DFT results

Compound; Symmetry; System; Functional; Remark; Formation enthalpy [eV]
Hf2NiAl3; R-3m; neutral Ni vacancy, 24-atom cell, from the pure elements; LAK; doubtful: it includes the strain energy of another functional's geometry; 2.73
Ir5Ta; Cmmm; neutral vacancy on the Ta sublattice, 36-atom cell, Ta-rich; PET-MAD-S 1.6 (machine-learned potential); -; 4.96
HgZn2STe2; P3m1; neutral Hg vacancy, 24-atom cell, from the pure elements; PBEsol; doubtful; 0.53
La2ScPt4Al3; P-4m2; neutral Pt vacancy (site 1 of 3), 30-atom cell, from the pure elements; PBEsol; -; 2.11
SSe7Zn8; R3m; neutral vacancy on the Se sublattice (site 5 of 7), 48-atom cell, from the pure elements; HSE06; -; 3.86
MoO3; P1; neutral O vacancy (site 9 of 12), 32-atom cell, Mo-rich; r2SCAN; -; 1.07
Zr2FeAl3; R-3m; neutral Fe vacancy, 24-atom cell, from the pure elements; r2SCAN; doubtful; 1.82
Se6Sn2Zr; P-3m1; neutral Sn antisite on the Zr site, 36-atom cell, from the pure elements; LDA; doubtful: it includes the strain energy of another functional's geometry; 3.67
GeSi4Sn; P3m1; neutral vacancy on the Ge sublattice (next to 1 Ge and 3 Si), 36-atom cell, from the pure elements; HSE06; doubtful: it includes the strain energy of another functional's geometry; 1.14
HfO4Zr; I4_1/a; neutral vacancy on the Hf sublattice, 24-atom cell, from the pure elements; MACE-MPA-0 (machine-learned potential); -; 15.89
Cs2BiCl5; I4mm; neutral Cs vacancy, 32-atom cell, from the pure elements; MACE-MPA-0 (machine-learned potential); -; 3.68
CGeSi8; Cm; neutral vacancy on the C sublattice, 60-atom cell, from the pure elements; r²SCAN+SOC; doubtful: it includes the strain energy of another functional's geometry; 1.30
FeMn2Ni7Pt2; Cmmm; neutral vacancy on the Pt sublattice, 24-atom cell, from the pure elements; HSE06; doubtful: it includes the strain energy of another functional's geometry; 3.00
FePd7; Fm-3m; neutral vacancy on the Pd sublattice (next to 2 Fe and 10 Pd), 32-atom cell, Fe-rich; N12; doubtful: it includes the strain energy of another functional's geometry; 1.72
Ga6MgZn; P4/mmm; neutral vacancy on the Mg sublattice, 32-atom cell, from the pure elements; PBEsol; -; 0.57
HfTi2Ge2; P4/mbm; neutral C interstitial, 30-atom cell, from the pure elements; PBEsol; -; 0.24
AgAu4Cu2Sn5; P3m1; neutral vacancy on the Sn sublattice (site 2 of 5), 36-atom cell, from the pure elements; r2SCAN; doubtful; 0.98
Ga2SeS; -; neutral Se-on-Ga antisite (next to 1 Ga, 1 S and 2 Se) in a sheet, 32-atom cell, from the pure elements; MACE-MPA-0 (machine-learned potential); -; 2.72
ZrCo3Si2; C2/m; neutral H interstitial, 36-atom cell, from the pure elements; r²SCAN+rVV10; doubtful: it includes the strain energy of another functional's geometry; -0.10
AuSn2Zr6; P31m; neutral Sn self-interstitial, 27-atom cell, from the pure elements; LDA; doubtful: it includes the strain energy of another functional's geometry; 0.90
Mo3NiRu2; P-6m2; neutral vacancy on the Ru sublattice, 54-atom cell, from the pure elements; PBEsol; -; 3.01
Ge3SSn3Te5; P1; neutral vacancy on the Sn sublattice (next to 6 Te), 24-atom cell, from the pure elements; AM05; doubtful: it includes the strain energy of another functional's geometry; 0.58
Ga2LaNiRu; P4/nmm; neutral Ru antisite on the Ga site (5-fold site), 30-atom cell, from the pure elements; r2SCAN; -; 1.70
As3InRh4Sr2; P-4m2; neutral vacancy on the Rh sublattice (site 1 of 3), 30-atom cell, from the pure elements; OFR2; doubtful: it includes the strain energy of another functional's geometry; 0.97
K2Li2SeTe; P4mm; neutral Se antisite on the Te site, 48-atom cell, from the pure elements; PET-OMat-S+D3(BJ) (machine-learned potential); -; -0.52
Ba3Mn2O9W; P-3m1; neutral vacancy on the O sublattice (next to 1 Mn and 1 W), 30-atom cell, from the pure elements; HSE06; doubtful: it includes the strain energy of another functional's geometry; 4.25
MgZn4S3Te2; Cm; neutral Te vacancy (next to 3 Mg and 1 Zn), 30-atom cell, from the pure elements; r2SCAN; -; 2.17
NbO4Ti; Pmma; neutral vacancy on the O sublattice (next to 3 Ti), 24-atom cell, from the pure elements; MACE-MPA-0 (machine-learned potential); -; 5.64
Rh5V3; Amm2; neutral vanadium antisite on the Rh site (site 3 of 3), 32-atom cell, Rh-rich; r²SCAN-L; doubtful: it includes the strain energy of another functional's geometry; 1.78
Zr3Ta2AlC2; P3m1; neutral Zr vacancy (site 3 of 3), 32-atom cell, from the pure elements; rev-vdW-DF2; doubtful: it includes the strain energy of another functional's geometry; 4.50
Cs2NaMnH6; P-3m1; neutral Cs vacancy, 30-atom cell, from the pure elements; vdW-DF-cx; doubtful: it includes the strain energy of another functional's geometry; 1.44
Hg3S2Se2Zn; Pmm2; neutral vacancy on the Zn sublattice, 32-atom cell, from the pure elements; r²SCAN+SOC; doubtful: it includes the strain energy of another functional's geometry; 3.24